First-principles data

ordered In$_{0.75}$Al$_{0.25}$As in P$\bar{4}$3m, iron interstitial, an ordered alloy by r²SCAN+rVV10 → Bader charge of the Fe atom (defect charge +2) 0.71 e, Bader charge of the Fe atom (defect charge +1) 0.41 e